Calculated properties

With LDA, we obtain for monoclinic GaBr2 (gallium dibromide) in C2/m, no. 12 (under 1.5 GPa pressure) a harmonic mean of the directional hole effective masses of 0.592 m_0. With LDA, we obtain for Cd2GeSiN4 in I-42m (on the lattice of Zn2GeSiN4) (remark: doubtful) a harmonic mean of the directional hole effective masses of 1.820 m_0. Calculations on triclinic Sn2AgScSe4 in P1, no. 1 with PBEsol (remark: doubtful: the gap is so narrow that the bands may be inverted) yield a harmonic mean of the directional hole effective masses of 0.261 m_0. Calculations on monoclinic AlGa2PSe3 in Cm, no. 8 with LAK yield a harmonic mean of the directional hole effective masses of 0.914 m_0. With HSE06, we obtain for SrTa2O6 in P-31m (+1.2% biaxial strain in the (10-10) plane) (remark: doubtful) a harmonic mean of the directional hole effective masses of 4.707 m_0. Calculations on orthorhombic PdSiS in Pca21, no. 29 with r2SCAN yield a harmonic mean of the directional hole effective masses of 0.401 m_0. With PBEsol, we obtain for rhombohedral Sc4Sr2BaO9 in R-3m, no. 166 a harmonic mean of the directional hole effective masses of 1.258 m_0, an isotropic shear modulus μ (Hill approximation) of 59.82 GPa, an aggregate Young's modulus Y (VRH) of 155.3 GPa, an elastic stiffness constant C11 of 232.4 GPa and an elastic stiffness constant C12 of 80.86 GPa. With WC, we obtain for cubic CaO (calcium oxide) in Pm-3m, no. 221 (under 2 GPa pressure) a harmonic mean of the directional hole effective masses of 0.708 m_0. Calculations on stannite InMn2CuSe4 (uniaxial strain ∥ [110]: +1%) with r2SCAN+rVV10 yield a harmonic mean of the directional hole effective masses of 0.727 m_0, a max. atomic spin moment m_s of 4.334 μB, an E(ε) − E(0) of 0.387 meV/atom and a stress along the uniaxial loading direction (positive for tension) of 0.509 GPa. With PBEsol, we obtain for trigonal CrCsTeO6 in P312, no. 149 (under 5 GPa pressure) (remark: doubtful) a harmonic mean of the directional hole effective masses of 2.562 m_0. Calculations on rhombohedral Sr2NaKCl6 in R3, no. 146 (uniaxial strain ∥ [11-20]: +1.5%) with PBEsol (remark: doubtful) yield a harmonic mean of the directional hole effective masses of 1.502 m_0. Calculations on rhombohedral Ga4In3P6As in R3m, no. 160 with PBEsol yield a harmonic mean of the directional hole effective masses of 0.163 m_0. Calculations on monoclinic C4H10Cl2N10Zn in C2/c, no. 15 (under 16 GPa pressure) with rVV10 (remark: doubtful) yield a harmonic mean of the directional hole effective masses of 2.613 m_0. With HSE06+D3(BJ), we obtain for monoclinic C8H18N2Se4 in C2/m, no. 12 (remark: doubtful) a harmonic mean of the directional hole effective masses of 2.306 m_0. With rVV10, we obtain for monoclinic ScOI (scandium oxyiodide) in C2/m, no. 12 (-3% biaxial strain in (100), no Poisson relaxation) a harmonic mean of the directional hole effective masses of 0.658 m_0 and an average in-plane stress (tensile positive) of -5.419 GPa. Calculations on tetragonal LiO2I in P42/ncm, no. 138 with r2SCAN+D3(BJ) (remark: doubtful) yield a harmonic mean of the directional hole effective masses of 0.654 m_0.